Simulation summary

MgAl2 [I41/amd], r2SCAN structure
functional: HSE06 + Boltzmann transport with a constant mean free path
remark: not checked against measurements
three-axis average of the transverse orbital MR at a field-mean free path product of 100 T nm: 7.7 %
three-axis average of the transverse orbital MR at a field-mean free path product of 1000 T nm: 110 %
orbital Δρ∥/ρ0 averaged over three axes at Bℓ = 100 T·nm: 4.7 %
orbital Δρ∥/ρ0 averaged over three axes at Bℓ = 1000 T·nm: 50 %

ordered Mg0.75Cd0.25 [P63/mmc, hexagonal], geometry optimized at the r²SCAN level
functional: r2SCAN with spin–orbit coupling + Boltzmann transport with a constant mean free path
remark: not checked against measurements
three-axis average of the transverse orbital MR at a field-mean free path product of 100 T nm: 5.5 %
three-axis average of the transverse orbital MR at a field-mean free path product of 1000 T nm: 110 %
orbital Δρ∥/ρ0 averaged over three axes at Bℓ = 100 T·nm: 2.7 %
orbital Δρ∥/ρ0 averaged over three axes at Bℓ = 1000 T·nm: 37 %